{"formula": "Gd1 O4 Rb5", "sg": "Pmmn, orthorhombic", "xc": "r²SCAN+rVV10", "magnetization M [μB per atom]": 0.70}